## K$_{5}$PaSe$_{5}$ [C2/m]
r2SCAN+rVV10 results
calculated energy gap: 1.80 eV

## LaPtIn [P$\bar{6}$2m]
r²SCAN results
EFG V$_{zz}$ (La): -4.26 ×10²¹ V/m²
lanthanum electric field gradient (EFG) asymmetry parameter: 0.81
La quadrupolar coupling magnitude: 21.2 MHz
highest NQR transition frequency for La: 4.23 MHz
EFG V$_{zz}$ (In): -1.44 ×10²¹ V/m²
indium electric field gradient (EFG) asymmetry parameter: 0.28

## Y2IrPd3Ge4 [P4mm]
r²SCAN results
width of the hyperbolic frequency range: 0.00 eV
interband ε$_{2}$ averaged over 800–2500 nm: 38

## Sc2FeGe2 [Pbam]
r²SCAN results
minimum Fe–Ge interatomic distance: 2.53 angstrom
minimum Sc–Ge interatomic distance: 2.71 angstrom